With DFT (PBEsol), we obtain for Li7 O6 Ta1 (space group R3, rhombohedral) ((10$\bar{1}$0) biaxial strain, ε = +0.5%) a direction-averaged hole mass m$_{h}$ (harmonic mean) of 1.151 m₀, a ΔE vs. the undeformed cell of 0.101 meV atom⁻¹ and an average in-plane stress (tensile positive) of 0.935 GPa.